[r2SCAN+rVV10] Si0.5Ge0.5(100)-2×1 with one H saturating the dangling bond of each dimer atom, etch step H(g) → H (on the site's neighbour Si), with none of the surface's bonds parted (the first reaction of H• near the Ge-Si back bond of (*Ge)(*Si)GeH2; once the site has reacted with 1 H2), near the site: one Si that starts bonded to Si at 2.35, Si at 2.37, Si at 2.38 and Ge at 2.39 Å, 1.22 nm² cell (remark: one random arrangement of the alloy): new Si-H bond length in the product = 1.57 Å